Simulation summary

Q: What does DFT-r2SCAN give for Si at the Σ13 (320) symmetric tilt grain boundary about [001] in fcc Cu (on a Cu site at a distance of 1.3 Å from the grain boundary plane, 1 solute atom per 0.69 nm² of boundary) (remark: this method missed its lab check)?
A: The solute segregation energy, referenced to a substitutional site in bulk Cu (negative values favour segregation) is -0.04 eV.